Simulation summary

## gas-phase reaction CrO2Cl2 → CrO2Cl + Cl
a collision-limit estimate on r2SCAN-D4//PBE0-D3(BJ) results
remark: not checked against measurements
log10 of the upper limit to the high-pressure-limit rate constant (s⁻¹) at 200 °C: -19.1
log10 of the upper limit to the high-pressure-limit rate constant (s⁻¹) at 300 °C: -12.8
log10 of the upper limit to the high-pressure-limit rate constant (s⁻¹) at 400 °C: -8.3

## InP (F-43m) with Te on 6.25% of the P sites (1.2×10²¹ cm⁻³), periodic array of neutral dopants, at the undoped r2SCAN+rVV10 lattice, no spin-orbit coupling
TASK on r2SCAN geometries results
remark: not checked against measurements
band velocity renormalization v/v_undoped at the Fermi surface (corrected for Brillouin-zone folding): 1.02
spectral weight retained by the unfolded band at EF: 88 %
proportion of the band's wavefunction weight on Te sites at E = EF: 1.7 %
percentage contribution of the replaced atom to the undoped band at the Fermi level: 2.9 %

## amorphous In-Ga oxide (In:Ga = 3:1), O atom (bonded to 1 In and 2 Ga at 1.83 to 2.27 Å), defect-free, quenched sample 3
HSE06 on r2SCAN geometries results
remark: such values missed their lab check; a learned potential made the glass
¹⁷O C_Q: 4.11 MHz

## MgAl2O4 spinel in Fd-3m, Ge on Mg's site
DD-RSH-CAM results
remark: the host's gap may be too wide
E(2+/0) - E_VBM: 6.24 eV
E_CBM - E(2+/0): 3.00 eV

## InP, Al interstitial defect (Alᵢ), 1×10²⁰ cm⁻³ of defects in the +3 charge state, neglecting phonon-carrier scattering
HSE06 (partly with r2SCAN force constants) + T-matrix and Boltzmann transport results
remark: the same calculation in r2SCAN missed its lab check on dopants that give free carriers; the defect's scattering is probably a little low
phononic thermal conductivity kph at 200 K: 34.6 W/(m K)
phononic thermal conductivity kph at 400 K: 19.3 W/(m K)
phononic thermal conductivity kph at 600 K: 13.8 W/(m K)

## bare TiSi₂ (001) substrate (C54 phase), surface Ti atom (bonded to H and 8 Si; level with the adsorbate-free surface's top heavy atom) beside reacted GeH4 (split into GeH3 (on Si and Ti) and H (on Si and Ti)), at a coverage of 0.64/nm²
PBEsol ΔSCF on r2SCAN+rVV10 geometries results
remark: its lab check passed, but had no case like this; the thin slab distorts; the surface is metastable, as it has a lower form; other products may be lower
Ti 2p3/2 relative binding energy (substrate line set to zero): 0.49 eV

## La substituting for Hf paired with an O vacancy at the 180° domain wall on (100) in polar orthorhombic (Pca2₁) Hf₀.₅Zr₀.₅O₂, reversal of the tetragonal pattern without a polar-layer shift, cations ordered on alternate planes normal to c, one defect of charge +1 per 51 Å² of wall, at (0, 0, 0) and (-0.25, -0.25, -0.25) of the nonpolar prototype cell, O site in 3-fold coordination
r2SCAN+rVV10 results
remark: the defect changes its form as the wall passes
shortest La bond length in the preferred domain: 2.31 Å
Bader charge on La in the energetically favored domain: 2.14 e

## amorphous In-Ga-Zn oxide (In:Ga:Zn = 1:3:2), Ga atom (neighbours O at 1.88, 1.89 and 1.90 Å; H at 1.54 Å; nearest metal Ga at 3.01 Å; 1.54 Å from the defect) at an O vacancy holding two H (charge 0; as two H on metals; the missing O was bonded to 1 In, 1 Ga and 2 Zn; nearest metals Zn at 1.7 Å, Ga at 1.9 Å, Zn at 2.3 Å, In at 2.4 Å and Zn at 3.5 Å)
HSE06 on r2SCAN geometries results
remark: such values missed their lab check; a learned potential made the glass; the sign means little, as η is near 1
C_Q(⁷¹Ga): -28.9 MHz
electric field gradient asymmetry parameter: 0.97

## (0001)-oriented α-Al₂O₃ with its surface hydroxylated to 15.3 bridging OH per nm², Si atom (in ClH2Si; bonded to 2 H and Cl, and to O of the surface) of the adsorbed product of the step O-H* + SiH2Cl2 → O-SiH2Cl* + HCl, at a coverage of 0.73/nm²
PBEsol ΔSCF on r2SCAN+rVV10 geometries results
remark: its lab check passed, but had no case like this; the product may have lower forms
Si 2p3/2 binding energy (referenced to the vacuum level of the adsorbate-free surface, calibrated to one measured line): 106.25 eV

## N dangling bond (back-bonded to two Si atoms) with added H near the Si₂N₂O/Si(001) interface, within non-crystalline Si₂N₂O, 0.4 Å from interface no. 1
HISS results
remark: one site in one model; shallow levels aren't counted; a lower structure may be missing
defect charge stable across the Si bandgap: 0.00 e

## organosilicate glass (SiCOH) with CH2 as a quarter of its bridges (modelled as Si32C16O48H32), one NH3 molecule, at one cell's bottleneck, in a ring of 8 Si, 3 C and 5 O atoms, centred 2.3 Å from the nearest atom of the undisturbed glass, closest contact H to H 1.88 Å, at the transition state
r2SCAN+rVV10 results
remark: the glass is a bond-switching model
harmonic wavenumber ν̃ of the 7th highest guest mode in a rigid glass matrix: 370 1/cm
harmonic wavenumber ν̃ of the 8th highest guest mode in a rigid glass matrix: 350 1/cm
harmonic wavenumber ν̃ of the 9th highest guest mode in a rigid glass matrix: 260 1/cm
harmonic wavenumber ν̃ of the 10th highest guest mode in a rigid glass matrix: 200 1/cm
harmonic wavenumber ν̃ of the 11th highest guest mode in a rigid glass matrix: 160 1/cm

## the aqueous equilibrium C3H8NO2S⁺ ⇌ C3H7NO2S + H⁺, ligand, in any protonation state: L-cysteinate
r2SCAN-D4/SMD//B3LYP-D4 with no outer waters and a literature proton hydration energy results
remark: the same calculation in ωB97M-V/SMD missed its lab check; the method's mean absolute error on like measurements is 3.4 log units
pKa value at 25 °C: 0.8

## gaseous BMe2(hmds), hmds: bis(trimethylsilyl)amido
PBE0-D3(BJ) results
R(B-C), central atom-ligand: 1.584 Å
R(B-N), central atom-ligand: 1.433 Å
partial charge on the central B from IAO population analysis: 0.37 e
atoms-in-molecules (AIM) charge of the central B atom: 2.08 e

## (100) face of bare copper, ordered monolayer of the sulfonic acid C18H38O3S (R-SO3H → RSO3* + ½ H2, R = octadecyl), surface density 3.94 molecules per nm², 1 in each cell
BEEF-vdW on rev-vdW-DF2 geometries results
remark: this kind of calculation missed its lab check; such changes were mostly too negative
overlayer-induced change in work function ΔW: 0.39 eV

## Rh(CH₂CHCH₂)(CO)···SiH₂Cl₂ precursor complex on the gas-phase oxidative-addition pathway to RhH(CH₂CHCH₂)(SiHCl₂)(CO), singlet state
PBE0-D3(BJ)//ωB97X-D3(BJ) results
remark: not checked against measurements
H(298 K) − ΣH(free reactants, 298 K): -107.7 kJ mol⁻¹

## Ta substituting for one Ti atom at a depth of 4.0 Å in Al-terminated Al₃Ti(110)
rev-vdW-DF2 results
remark: this method missed its lab check on pure metals
substitution energy of Ta for Ti relative to bulk Ta and bulk Ti: 0.27 eV

## Mo/o-Hf₀.₅Zr₀.₅O₂/Mo stack in short circuit ((001)-oriented Pca2_1 film, (111)-oriented metal), 8 cation planes thick, ordered alloy, bcc Mo strained to fit the film, abrupt single-domain model, polarization counted from cubic fluorite, at the interface that the polarization points toward
r2SCAN+rVV10 results
remark: not checked against measurements; the electrode is strained by up to 6.3%; an electrode reconstructed
area-normalised count of contacts from film oxygen to electrode molybdenum: 8.8 per nm²
length of the shortest contact between oxygen in the film and molybdenum in the electrode: 2.02 Å
average O(film)–Mo(electrode) contact distance: 2.15 Å
area-normalised count of contacts from film hafnium to electrode molybdenum: 18.9 per nm²
length of the shortest contact between hafnium in the film and molybdenum in the electrode: 2.80 Å
average Hf(film)–Mo(electrode) contact distance: 3.40 Å

## the reaction SiCH3* → CH3* + Si* on Mo(110) precovered with 12.5 C per nm², 1.12 nm² cell
r2SCAN+rVV10//rev-vdW-DF2 results
remark: the same calculation in rev-vdW-DF2 missed its lab check on clean surfaces' barriers; the layer has a lower arrangement that the search missed; the barrier may be too high, as the path starts above the reactants' lowest state; the surface itself rearranges; counts from the reactant's rearranged layer; the top may be too high, as its layer is in a higher form than the reactant's; may include a further rebuilding of the surface; the barrier may be too low, as DFT didn't follow the whole path
ΔETS relative to the clean surface (gas-phase reference for both): 0.18 eV

## clean In₂O₃(111), bixbyite (D5_3) structure, reaction InCl3* + PMe3(g) → InCl3(PMe3)* at a top In atom (originally bonded to 5 O), in-plane supercell area: 1.78 nm2
ωB97M-V//r2SCAN+rVV10 results
remark: not checked against measurements; a state may be metastable; the last uptake includes an O atom's return to its site
ligand uptake energy (negative = exothermic): -0.83 eV

## gas-phase abstraction Ru(acac)2(CO)2 + H → Ru(CH3C(O)CHC(CH2)O)(acac)(CO)2 + H2, acac: acetylacetonate
ωB97M-V//ωB97X-D3(BJ) results
quantum tunnelling correction factor at 100 °C from the Eckart model for the highest transition state: 4.7
quantum tunnelling correction factor at 200 °C from the Eckart model for the highest transition state: 2.5
quantum tunnelling correction factor at 300 °C from the Eckart model for the highest transition state: 1.9
quantum tunnelling correction factor at 400 °C from the Eckart model for the highest transition state: 1.6

## (-111)-oriented monoclinic HfO₂ after surface hydroxylation (2.3 × 10¹⁴ terminal and 2.3 × 10¹⁴ bridging OH groups/cm²), Si atom (in Cl3Si; bonded to 3 Cl, and to 2 O of the surface) of the adsorbed product of the step O-H* + SiCl4 → O-SiCl3* + HCl, at a coverage of 0.76/nm²
r2SCAN ΔSCF on r2SCAN+rVV10 geometries results
remark: its lab check passed, but had no case like this; the product may have lower forms
Si 2p3/2 binding energy (referenced to the vacuum level of the adsorbate-free surface, calibrated to one measured line): 107.69 eV

## the gas-phase reaction V(tBu)4 → V(tBu)3 + tBu
a collision-limit estimate on PBE0-D3(BJ) results
remark: not checked against measurements
log10 of the upper limit to the high-pressure-limit rate constant (s⁻¹) at 200 °C: 7.8
log10 of the upper limit to the high-pressure-limit rate constant (s⁻¹) at 300 °C: 10.1
log10 of the upper limit to the high-pressure-limit rate constant (s⁻¹) at 400 °C: 11.7

## beta-MoSi₂, Al interstitial defect (Alᵢ)
DD-RSH-CAM results
remark: the guest may have taken a host atom's site
minimum Al–Si interatomic distance in charge state +3: 2.44 Å
minimum Al–Si interatomic distance in charge state +2: 2.44 Å
minimum Al–Si interatomic distance in charge state +1: 2.43 Å

## reaction of ScCl₃ with CH₃OH to form Sc(CH₃O)Cl₂ and HCl in the gas phase
PBE0-D3(BJ)//ωB97X-D3(BJ) results
remark: the same calculation in ωB97M-V missed its lab check on transition metals' reaction enthalpies
enthalpy change of the reaction at 298 K: 13.1 kJ mol⁻¹